formula, symmetry, functional, computed band gap [eV]
trigonal In2Ga3AlP6, "P3m1, #156", PBE+D3(BJ), 0.74